DFT results

We ran DFT-HSE06 on the Si–O complex (Si_Hf–O_i) in baddeleyite-type HfO2 (charge +1, spin 1/2, about C1 symmetry, nucleus: O with 3 Hf at 2.04 to 2.10 Å, 2.51 Å from the atom with the most spin) and found that its spin-up minus spin-down p occupation in the atom's PAW sphere is 0.018 electrons.
We ran DFT-HSE06 on the N–Cu complex (N_O–Cu_i) in alpha-quartz SiO2 (charge -1, spin 1/2, about C1 symmetry, nucleus: O with 2 Si at 1.59 to 1.65 Å, 3.7 Å from the atom with the most spin) (remark: this charge is never the stable one) and found that its spin-up minus spin-down p occupation in the atom's PAW sphere is 0.004 electrons.
When C incorporated on the O sublattice (CO) in α-Al2O3 (charge +3, spin 1/2, about C1 symmetry, nucleus: O with 4 Al at 1.85 to 1.97 Å, 2.52 Å from the atom with the most spin) is calculated with DFT-HSE06, the spin-up minus spin-down p occupation in the atom's PAW sphere is 0.035 electrons.